Calculated properties

## NaFe(CO3)(SeO3) (space group R3)
r2SCAN+U+rVV10 results
calculated smallest direct band-gap energy E_g,dir: 2.32 eV